First-principles data

According to SOGGA, orthorhombic RuCo2NiPtAl5 in #38 (remark: doubtful: it includes the strain energy of another functional's geometry) has an enthalpy of mixing ΔH_mix from the Amm2 end members RuCo2Ni2Al5 and RuCo2Pt2Al5 of 10.01 meV atom⁻¹.